DFT results

r²SCAN+rVV10 predicts that a full inhibitor layer of thiophene (bound by thiophene → C4H3S* + ½ H2) on bare Cu(111) (1.48 nm² cell, 4.7 molecules per nm²) (remark: the full layer is unfavourable at 200 °C and 100 Pa) has a mean length of the C-Cu bonds to the surface of 2.07 Å, a mean length of the S-Cu bonds to the surface of 2.66 Å, a mean Bader charge of a molecule's largest adsorbed fragment of -0.44 e and a change in the cell's dipole moment from the uninhibited surface (positive if its positive end points outward) of 1.42 e Å. RPBE//rev-vdW-DF2 gives Co(CH3C(O)CHC(CH2)O)(acac) adsorbed on Si-terminated CoSi2(111) (acac: acetylacetonate) (remark: the same calculation in rev-vdW-DF2 missed its lab check) a formation energy (against Co(s), CH4(g), H2O(g) and H2(g)) of 13.45 eV.